Within r2SCAN+rVV10, MoO2Cl2 adsorbed on a full inhibitor layer of HCOOH (bound by HCOOH + NH2* → CHO2* + NH3; 4.3 per nm²), less one molecule per cell, on amorphous Si3N4 with 4.3 NH2 and 4.3 NH per nm² (1.16 nm² cell) (remark: one patch of a glass that a learned potential made; the slab has a lower form) is found to have a shortest distance from the molecule's O to the surface's H of 2.12 Å, a shortest distance from the molecule's Cl to the surface's H of 2.37 Å, a minimum interatomic distance between Mo of the adsorbed molecule and O of the inhibitor layer of 2.21 Å, a precursor Mo height above the top non-hydrogen atom of the undisturbed layer of -0.1 Å and a net Bader charge on the adsorbed molecule of -0.11 e.

Within r2SCAN+rVV10, isopropoxodimethylaluminium adsorbed on a full inhibitor layer of bis(dimethylamino)dimethylsilane (bound by SiMe2(NMe2)2 + H* → SiC4H12N* + C2H7N; 2.1 per nm²), less one molecule per cell, on amorphous SiO$_{2}$ with 4.1 OH/nm² (supercell area of 1.45 nm²) (remark: one patch of a glass that a learned potential made; the reference layer relaxed to a lower form; the slab has a lower form) is found to have a shortest distance from the molecule's O to the surface's H of 1.50 Å, a minimum interatomic distance between Al of the adsorbed molecule and N of the inhibitor layer of 2.03 Å, a precursor Al height above the top non-hydrogen atom of the undisturbed layer of 0.3 Å and a net Bader charge on the adsorbed molecule of 0.05 e.